Simulation summary

Compound & Symmetry & Theory & Result \\
\hline
Au$_2$IrY$_5$ & Pbam & r2SCAN & avg. Bader charge (Y) 1.55 e; avg. Bader charge (Ir) -3.02 e; avg. Bader charge (Au) -2.36 e \\
Pt$_3$As$_2$ & Ibam & r2SCAN & avg. Bader charge (Pt) -0.28 e; avg. Bader charge (As) 0.42 e \\
AuRbGeSe$_3$ & C2/m & r2SCAN+rVV10 & avg. Bader charge (Rb) 0.84 e; avg. Bader charge (Au) -0.09 e; avg. Bader charge (Ge) 1.02 e; avg. Bader charge (Se) -0.59 e \\
K4Pa3NbO12 & Im-3m & r2SCAN & avg. Bader charge (K) 0.85 e; avg. Bader charge (Pa) 2.96 e; avg. Bader charge (Nb) 2.88 e; avg. Bader charge (O) -1.26 e \\
Sr3Al2ZrO8 & P-3m1 & r2SCAN & avg. Bader charge (Sr) 1.62 e; avg. Bader charge (Al) 2.55 e; avg. Bader charge (Zr) 2.66 e; avg. Bader charge (O) -1.58 e \\
Mo$_4$Nb$_3$Ta$_4$ & C2/m & r2SCAN & avg. Bader charge (Ta) 0.21 e; avg. Bader charge (Nb) 0.38 e; avg. Bader charge (Mo) -0.50 e \\
RhZrSc$_2$ & P4/mmm & r2SCAN & avg. Bader charge (Sc) 1.35 e; avg. Bader charge (Zr) -0.67 e; avg. Bader charge (Rh) -2.03 e \\
LiPrHf2N4 & Cmcm & r2SCAN & avg. Bader charge (Li) 0.83 e; avg. Bader charge (Pr) 1.93 e; avg. Bader charge (Hf) 2.37 e; avg. Bader charge (N) -1.88 e \\
Mo$_3$TiB$_4$ & Amm2 & r2SCAN & avg. Bader charge (Ti) 1.44 e; avg. Bader charge (Mo) 0.66 e; avg. Bader charge (B) -0.85 e \\
BaHfP$_2$O$_8$ & C2/m & r2SCAN & avg. Bader charge (Ba) 1.73 e; avg. Bader charge (Hf) 2.84 e; avg. Bader charge (P) 3.89 e; avg. Bader charge (O) -1.54 e \\
Sr7Mn7O20 & P2/m & r2SCAN+U & avg. Bader charge (Sr) 1.62 e; avg. Bader charge (Mn) 1.94 e; avg. Bader charge (O) -1.24 e \\
Sc12Co5Zn & Immm & r2SCAN & avg. Bader charge (Sc) 1.16 e; avg. Bader charge (Co) -2.31 e; avg. Bader charge (Zn) -2.38 e \\
Zn$_{11}$Mg$_3$ & Immm & r2SCAN & avg. Bader charge (Mg) 1.58 e; avg. Bader charge (Zn) -0.43 e \\
hexagonal Pt$_3$Zr & - & r2SCAN & avg. Bader charge (Zr) 1.97 e; avg. Bader charge (Pt) -0.66 e \\
RuLa$_2$Ge$_3$ & Fmmm & r2SCAN & avg. Bader charge (La) 1.53 e; avg. Bader charge (Ru) -0.97 e; avg. Bader charge (Ge) -0.69 e \\
GaSc$_8$C$_4$ & I4/m & r2SCAN & avg. Bader charge (Sc) 1.46 e; avg. Bader charge (Ga) -2.02 e; avg. Bader charge (C) -2.41 e \\